DFT results

Within DFT-r2SCAN, a vacancy–H defect pair ($\mathrm{V_{N}}$–$\mathrm{H_{i}}$) in sinoite (Si$_{2}$N$_{2}$O) (charge -2) (remark: such values missed their lab check) is found to have a N 1s binding energy shift from the defect-free crystal in the initial-state approximation, for one atom 3.3 Å from the defect centre (lower value of 2 site types at this distance) of -1.33 eV, an initial-state N 1s core-level binding energy shift relative to the pristine crystal for an atom 3.3 Å from the defect center (higher value of 2 inequivalent site types at that distance) of -1.05 eV, an initial-state O 1s core-level binding energy shift relative to the pristine crystal for an atom 3.3 Å from the defect center of -1.57 eV and an initial-state N 1s core-level binding energy shift relative to the pristine crystal for an atom 3.5 Å from the defect center of -1.73 eV. the gas-phase dissociative electron attachment e⁻ + MgCp(NHMe) → Mg(NHMe)⁻ + Cp was studied in r2SCAN-D4//ωB97X-D3(BJ) (remark: not checked against measurements), where its reaction threshold energy from thermochemistry at 0 K equals 2.44 eV. AlMeCl2 adsorbed on bare W(110) (coverage 0.88 per nm², reacted: split into AlCH3 (on W) and 2 × Cl (on W), 2 Al-Cl bonds opened) was studied in rev-vdW-DF2 (remark: the same calculation in r2SCAN+rVV10 missed its lab check; counts from the monomer, though the vapour can be largely dimers; other products may be lower), where its reactive adsorption energy E$_{ads}$ vs. gas-phase adsorbate (more negative = stronger binding) equals -3.22 eV. the splitting of the Si–N linkage of Si(OH)$_{3}$-N(SiH$_{3}$)$_{2}$ (a molecular model of silicon nitride) by a pair of HF molecules in aqueous media (3 further explicit waters, etchant at 1 mol/L, its parts already together, associative path) was studied in ωB97M-V/SMD//B3LYP-D4 (remark: this method missed its lab check), where its Gibbs energy of the fourth transition state relative to the separated reactants (Si-N breaks and 2 H transfers, 25 °C) equals 47.8 kJ/mol and its ΔG of the product complex vs. separated reactants (25 °C) equals -15.8 kJ mol⁻¹. PH3 adsorbed on hydroxylated bixbyite In2O3(111), with 3.4 bridging OH per nm² (coverage 0.56 per nm², intact) was studied in RPBE-D3//r2SCAN+rVV10 (remark: not checked against measurements), where its binding energy to the surface (negative if bound) equals -0.49 eV. An O atom (bonded to 2 Ga and 1 Zn; 3.44 Å from the defect) at an O vacancy holding two H (charge 0; as two H on metals; the missing O was bonded to 1 In, 1 Ga and 1 Zn; nearest metals Ga at 1.7 Å, Zn at 1.8 Å, In at 2.7 Å, Zn at 2.8 Å and In at 3.5 Å) in amorphous InGaZnO4 of low density (5.24 g/cm³) was studied in LAK on r2SCAN geometries (remark: such values missed their lab check; a learned potential made the glass), where its ¹⁷O QCC (C_Q) equals 4.13 MHz. Sb_Al in RuAl(100) (Al termination, depth 2.8 Å) was studied in r2SCAN+rVV10 on rescaled rev-vdW-DF2 geometries (remark: the same calculation in rev-vdW-DF2 missed its lab check on pure metals), where its substitutional impurity formation energy (μ_Sb set by gaseous SbH$_{3}$ minus 3/2 H$_{2}$, μ_Al by bulk solid Al) equals -0.13 eV and its energy of segregation from the corresponding site 5.8 Å deep to this site (negative if favorable) equals 0.26 eV. Gd-doped, O-deficient tetragonal Hf$_{0.5}$Zr$_{0.5}$O$_{2}$ (P42/nmc) with Gd on 12.5% of cation sites and compensating vacancies on 3.12% of O sites (clamped to the polar phase's (111) plane at 0% biaxial strain, in its own lowest orientation, one quasi-random Hf14Zr14Gd4O62 cell) was studied in DFT (LDA) (remark: not checked against measurements; the tetragonal cell is distorted, and is tetragonal only on average; nearer to cubic than to tetragonal), where its mean optical dielectric constant equals 5.25. A Zn atom (bonded to 4 O; 3.42 Å from the defect) at interstitial H (charge -1; as H on metal; nearest metals Ga at 1.6 Å, Zn at 2.0 Å, Ga at 2.6 Å, Ga at 2.9 Å and Ga at 3.0 Å) in amorphous In-Ga-Zn oxide (In:Ga:Zn = 1:3:2) was studied in DFT-r2SCAN (remark: not checked against measurements; a learned potential made the glass; usually not the lowest form at this charge; without the cell's charged background, about 0.2 eV higher per unit of positive charge; with the core hole its sign may differ), where its initial-state ΔBE(Zn 1s) vs. the Zn mean in the defect-free film equals -0.44 eV and its defect-induced initial-state shift in the Zn 1s binding energy of the same atom equals -0.29 eV. Within rev-vdW-DF2, the reaction MoCpCl2* → MoCpCl* + Cl* on Mo(110) (remark: the saddle has no imaginary mode on a rigid slab; the saddle is mainly another motion than the bond's breaking) is found to have a Mo-Cl bond length in the transition state (breaking bond) of 2.58 Å, a net Bader charge on the adsorbate in the activated complex of -0.97 e and a zero-point vibrational energy correction to the forward reaction barrier of -0.01 eV. Hf(NH)Cl(ads) on HfN(100) with Hf/N termination was studied in rev-vdW-DF2, where its d(Hf_ads–N_surf), shortest equals 2.06 Å, its shortest adsorbate-surface Hf-Hf bond length equals 3.05 Å, its d(Cl_ads–Hf_surf), shortest equals 2.70 Å, its d(N_ads–Hf_surf), shortest equals 2.14 Å, its Hf–Cl bond length in the adsorbate equals 2.52 Å and its Hf–N bond length in the adsorbate equals 1.98 Å. An Au–Sb defect pair ($\mathrm{Au_{Si}}$–$\mathrm{Sb_{Si}}$) in Si (net spin 2 μB at charge 0 and 1 μB at charge -1) was studied in DD-r2SCAN (remark: the spin is unsure; from an extrapolated curve; such barriers missed their lab check, and real ones can be far lower), where its classical electron-capture energy barrier from the crossing of the configuration-coordinate curves, initial charge 0 equals 0.11 eV and its classical barrier to hole trapping by the defect in charge state -1, from configuration-coordinate curves equals 0.60 eV.